DFT results

Compound & Space group & Method & Result \\
\hline
ScTaPd2Sn2 & Pmn21 & r2SCAN + spin-orbit coupling & spin splitting ΔE_VB 32 meV; linear-in-k valence-band spin-splitting parameter 0.19 eV Å; spin splitting Δ_CB 14 meV; k-linear conduction-band spin-splitting coefficient 0.33 eV Å \\
monoclinic KTlPbSe2 & C2/m & r2SCAN + spin-orbit coupling & spin splitting ΔE_VB 0.00 meV; linear-in-k valence-band spin-splitting parameter 0.00 eV Å; spin splitting Δ_CB 0.00 meV; k-linear conduction-band spin-splitting coefficient 0.00 eV Å \\
Na4P2O7 & P212121 & r2SCAN + spin-orbit coupling & spin splitting ΔE_VB 0.00 meV; spin splitting Δ_CB 0.00 meV \\
orthorhombic CaBiO2(NO3) & Imm2 & r2SCAN + spin-orbit coupling & spin splitting ΔE_VB 68 meV; spin splitting Δ_CB 310 meV \\
C16H22CdN4O8 & P-1 & r2SCAN + spin-orbit coupling & spin splitting ΔE_VB 0.00 meV; linear-in-k valence-band spin-splitting parameter 0.00 eV Å; spin splitting Δ_CB 0.00 meV; k-linear conduction-band spin-splitting coefficient 0.00 eV Å \\
monoclinic Tl2InGaBr4 & P2/m & r2SCAN + spin-orbit coupling & spin splitting ΔE_VB 0.00 meV; linear-in-k valence-band spin-splitting parameter 0.00 eV Å; spin splitting Δ_CB 0.00 meV; k-linear conduction-band spin-splitting coefficient 0.00 eV Å \\
cubic Rb2PtH6 & Fm-3m & r2SCAN + spin-orbit coupling & spin splitting ΔE_VB 0.00 meV; linear-in-k valence-band spin-splitting parameter 0.00 eV Å; spin splitting Δ_CB 0.00 meV; k-linear conduction-band spin-splitting coefficient 0.00 eV Å \\
CHKN4O & P21/c & r2SCAN + spin-orbit coupling & spin splitting ΔE_VB 0.00 meV; linear-in-k valence-band spin-splitting parameter 0.00 eV Å; spin splitting Δ_CB 0.00 meV; k-linear conduction-band spin-splitting coefficient 0.00 eV Å \\